DFT-HSE06 run on In3 Pt1 Y4, film with its surfaces parallel to the (110) planes, around 10 Å in thickness, indices relative to the ordered structure's axes, outermost Y exchanged for Lu (remark: doubtful: this k-mesh is coarse for a metal) finished: vacuum work function = 3.7 eV
HSEsol run on Ta3B4 in Immm, Pd substituting for Ta (7-fold site), 1 in 15 finished: DOS within ~0.4 eV of EF = 0.194 states/eV per atom
DFT (LDA) run on Mn4 P2 U1 in P4₂/mnm, #136 finished: average volume per atom = 12 Å^3/atom
DFT-PBEsol run on Bi1 Cs1 S1 Te1 in R3m, #160, neutral V_Cs, pure-element reservoirs, 28-atom supercell finished: E_f = 2.9 eV